{"compound": "PdPtH6", "space_group": "R-3, rhombohedral", "method": "PBEsol", "density of states within about 0.2 eV of the Fermi energy [states/eV per atom]": 0.132}
{"compound": "Au4AgSn3", "space_group": "Pmm2, orthorhombic", "system": "+2% axial strain in the [001] direction", "method": "TM", "density of states within about 0.2 eV of the Fermi energy [states/eV per atom]": 0.392}
{"compound": "Ti2AlN", "space_group": "P63/mmc, hexagonal", "system": "(0001)-plane biaxial strain: +1%", "method": "HSE06", "density of states within about 0.2 eV of the Fermi energy [states/eV per atom]": 0.355, "strain energy [meV atom⁻¹]": 2.761, "mean in-plane stress (negative in compression) [GPa]": 3.450}
{"compound": "TiMoGe2Si2", "space_group": "Amm2, orthorhombic", "system": "ε = +2% along [001], all other strain components zero", "method": "HSE06", "density of states within about 0.2 eV of the Fermi energy [states/eV per atom]": 0.334, "strain energy [meV atom⁻¹]": 6.298, "uniaxial stress σ (positive in tension) [GPa]": 6.848}
{"compound": "TaPd2Al", "space_group": "P4/mmm, tetragonal", "system": "(001)-plane biaxial strain: +1%", "method": "r²SCAN", "density of states within about 0.2 eV of the Fermi energy [states/eV per atom]": 0.591, "Fermi-surface average of vF [10⁵ m/s]": 5.579, "strain energy [meV atom⁻¹]": 1.992, "mean in-plane stress (negative in compression) [GPa]": 1.984}
{"compound": "MgTiNi4", "space_group": "F-43m, cubic", "system": "at the lattice parameters of MgHfNi4", "method": "LDA", "density of states within about 0.2 eV of the Fermi energy [states/eV per atom]": 0.725}
{"compound": "LiSe8", "space_group": "P-1, triclinic", "method": "HISS", "density of states within about 0.2 eV of the Fermi energy [states/eV per atom]": 0.167}
{"compound": "LaPdMnGe2", "space_group": "I-4m2, tetragonal", "method": "WC", "density of states within about 0.2 eV of the Fermi energy [states/eV per atom]": 0.514, "spin polarization around the Fermi energy [%]": -1.09, "maximum atom-resolved spin moment [Bohr magnetons]": 3.233}